DFT results

compound, space group, system, theory, remark, result
amorphous HfO2 with 6.7 F per nm², -, "ligand transfer F* + BCl3 → Cl* + BFCl2, which hands Cl to a top Hf atom (originally bonded to 5 F and 1 O), 1.19 nm² cell", r²SCAN+rVV10, "not checked against measurements; one patch of a glass that a learned potential made; the surface is metastable, as it has a lower form", "adsorption energy before reaction (negative if bound) -1.36 eV; reaction energy (from the separated reactants to the separated products) -0.36 eV; reaction energy (from the separated reactants to the adsorbed products, before desorption) -0.75 eV; desorption energy of the gaseous product 0.39 eV"
an adlayer of atomic N on Si-terminated CoSi2(111), -, 1.12 nm² cell, rev-vdW-DF2, not checked against measurements; the surface itself rearranges; at best metastable in rev-vdW-DF2; lies above a mixture of thinner and denser layers in rev-vdW-DF2, "mean formation energy per adsorbate (5.4 per nm², against N2(g)) 0.02 eV"
cyclo[C(C(C)(CH2))CCHC(CH3)(O)CHCH] adsorbed on Ru(10-11), -, -, RPBE//rev-vdW-DF2, the same calculation in rev-vdW-DF2 missed its lab check, "formation energy (against CH4(g), H2O(g) and H2(g)) 12.39 eV"
InGaZnO4 with an amorphous structure, -, "Ga atom (bonded to 5 O; to 4 O without the defect; 2.70 Å from the defect) at interstitial H (charge +1; as a hydroxyl; nearest metals Zn at 2.2 Å, Zn at 2.4 Å, In at 2.5 Å, Ga at 2.7 Å and Ga at 2.8 Å)", r²SCAN, "not checked against measurements; a learned potential made the glass; without the cell's charged background, about 0.2 eV higher per unit of positive charge; with the core hole its sign may differ", initial-state Ga 1s binding-energy shift (relative to its element's mean in the defect-free film) -0.08 eV; initial-state Ga 1s binding-energy shift (relative to the same atom without the defect) -0.13 eV
the aqueous cleavage of the Sb-O bond of Sb(OH)2-OSb(OH)2 (a cluster model of the native oxide of a III-V compound of Sb) by F⁻, -, "3 further explicit waters, etchant at 1 mol/L, associative path", ωB97M-V/SMD//B3LYP-D4, this method missed its lab check, "Gibbs energy of the third intermediate relative to the separated reactants (adduct, 25 °C) 60.7 kJ/mol; Gibbs energy of the product complex relative to the separated reactants (25 °C) 37.2 kJ/mol"
amorphous oxide with a metal composition of In:Ga:Zn = 2:2:1, -, "Ga atom (bonded to 4 O; 2.73 Å from the defect) at interstitial H (charge -1; as H on metal; nearest metals In at 1.9 Å, In at 2.0 Å, Zn at 2.5 Å, Ga at 2.7 Å and Zn at 3.1 Å)", LAK on r²SCAN geometries, such values missed their lab check; a learned potential made the glass; usually not the lowest form at this charge; includes a lasting rearrangement of the glass, quadrupole coupling C_Q of ⁷¹Ga 16.0 MHz
amorphous SiO2 with 4.1 OH/nm², -, "trimethylaluminium adsorbed on a full inhibitor layer of acetic acid (bound by AcOH + OH* → C2H3O2* + H2O; 3.4 per nm²), less one molecule per cell,, 1.45 nm² cell", HSE06-D3(BJ)//r²SCAN+rVV10, not checked against measurements; one patch of a glass that a learned potential made; the slab has a lower form, molecular adsorption energy (negative if bound) -1.06 eV
gas-phase reaction MoOCl3 → MoOCl2 + Cl, -, -, ωB97M-V//PBE0-D3(BJ), -, reaction enthalpy at 298 K 314.5 kJ/mol
Si2N2O, Cmc21, "C on N's site next to C on N's site, charge +1, spin 1/2, about C1 symmetry, nucleus: N with 3 Si at 1.70 to 1.73 Å, 2.91 Å from the atom with the most spin", r²SCAN on HSE06 geometries, this charge is never the stable one; in a test radical the isotropic part was over 25% off the all-electron value, isotropic ¹⁴N hyperfine coupling a 1.22 MHz; axial ¹⁴N hyperfine coupling b (A∥ = a + 2b) 1.47 MHz
pair of neutral Si and P atoms in vacuum, -, "lowest electronic state found, classical scattering by the repulsive part of the potential, P striking Si at rest, by laboratory energy", scalar-relativistic r²SCAN, not checked against measurements, nuclear stopping cross section (at 210 eV) 302 eV Å²; nuclear stopping cross section (at 631 eV) 479 eV Å²; nuclear stopping cross section (at 2103 eV) 737 eV Å²; nuclear stopping cross section (at 6309 eV) 889 eV Å²
the intermediate in the aqueous cleavage of the Si-Si bond of SiH2(SiH3)-SiH3 (a cluster model of silicon) by HF2⁻ with NH4⁺, -, "3 further explicit waters, etchant at 1 mol/L, its parts already together, associative path; at this point: adduct", ωB97M-V/SMD//B3LYP-D4, -, Si-Si Wiberg bond order (bond to the leaving group) 0.97; intrinsic atomic orbital charge on the central Si 0.48 e; intrinsic atomic orbital charge on the leaving Si 0.33 e; Si-F Wiberg bond order (new bond) 0.25
Si3Ge (P-4m2) with Sb on 3.12% of the Ge sites (3.8×10²⁰ cm⁻³), -, "ordered alloy, periodic array of neutral dopants, at the undoped r2SCAN lattice, no spin-orbit coupling", LAK on r²SCAN geometries, not checked against measurements; the sampled k-points may miss some valleys, Fermi level above the conduction band edge (undoped host with as many electrons in jellium) 0.266 eV
cubic BAs, No. 216, "H(i), charge -1, no free-carrier scattering, 1e20 defects/cm³", r²SCAN + T-matrix and Boltzmann transport, this method missed its lab check on dopants that give free carriers, "lattice thermal conductivity at 300 K (with only the defect's force-constant change, as if it had no mass) 197 W/(m K)"
GaN, -, "(S(N) + F(i)) complex, charge 0, atom: S with 4 Ga at 2.17 to 2.33 Å and 1 F at 2.34 Å, part of the defect", r²SCAN, -, Bader charge of S (ground state) -0.97 e
polar orthorhombic ZrO2 (space group Pca2_1) with 6.25% of the cations replaced by La and 3.12% of the anions replaced by F, -, "stress-free, one quasi-random Zr30La2O62F2 cell", r²SCAN+rVV10, -, density 6.040 g/cm³; effective polar phonon frequency 292 cm-1
Si, -, "(Al(Si) + O(i)) complex, charge 0, spin 1/2, about Cs symmetry, nucleus: Si with 4 Si at 2.35 to 2.36 Å, 5.74 Å from the atom with the most spin", HSE06, this charge is never the stable one; probably depends on the cell's size; sensitive to the k-mesh; the isotropic part lacks core polarization, isotropic ²⁹Si hyperfine coupling a -9.39 MHz; axial ²⁹Si hyperfine coupling b (A∥ = a + 2b) -2.48 MHz